Computed values

We ran PBE+U on orthorhombic FeZn3Cr8O16 [Pmm2] and found that its formation energy is -2.2 eV per atom.

We ran r²SCAN on tetragonal Nb2O5 [I4/mmm] and found that its formation energy is -2.8 eV per atom. As measured, Nb2O5 (phase not stated) has a formation enthalpy of -463.2 kcal/mol (298 K).

When HfSnSe2Te2 [P3m1] is calculated with r²SCAN+rVV10, the formation energy is -0.8 eV per atom.

We ran MACE-MPA-0 (machine-learned potential) on rhombohedral Cs4BiNbCl12 [R-3m] (remark: doubtful: it relaxed to a cell whose proportions differ from the given one's by over 8%) and found that its formation energy is -1.7 eV per atom.

When rhombohedral LiDyS2 [R-3m] is calculated with PET-OMat-S (machine-learned potential), the formation energy is -1.9 eV per atom.

When tetragonal PbZn4S5 [I-4m2] is calculated with PBEsol (remark: doubtful: it includes the strain energy of another functional's geometry), the formation energy is -0.7 eV per atom.

When KScHf2O6 [Amm2] is calculated with PBEsol, the formation energy is -3.2 eV per atom.

When orthorhombic W2AgPt [Pmm2] is calculated with r²SCAN, the formation energy is 0.3 eV per atom.

When hexagonal Li2HgPb [P63/mmc] is calculated with WC, the formation energy is -0.3 eV per atom.

We ran PBE+D3(BJ) on tetragonal MgSnO2 [P4mm] and found that its formation energy is -1.8 eV per atom.

When trigonal ordered OsSe1.5Te0.5 [P3m1] is calculated with PBE+D3(BJ), the formation energy is 0.2 eV per atom.

When monoclinic ordered YSc0.5Ga0.5N2 [P2/m] is calculated with PBE (remark: doubtful: it includes the strain energy of another functional's geometry), the formation energy is -1.2 eV per atom.